1. amorphous In-Ga-Zn oxide (In:Ga:Zn = 1:1:2), Ga atom (bonded to 4 O; 3.29 Å from the defect) at interstitial H (charge -1; as H on metal; nearest metals Ga at 1.7 Å, In at 1.9 Å, Zn at 2.8 Å, Zn at 2.9 Å and Zn at 3.2 Å): DFT (r2SCAN) (remark: not checked against measurements; a learned potential made the glass; usually not the lowest form at this charge; without the cell's charged background, about 0.2 eV higher per unit of positive charge; with the core hole its sign may differ) initial-state Ga 1s core-level binding energy shift relative to the Ga average in the defect-free film -0.03 eV, initial-state chemical shift of the Ga 1s XPS binding energy from the same atom's defect-free value -0.07 eV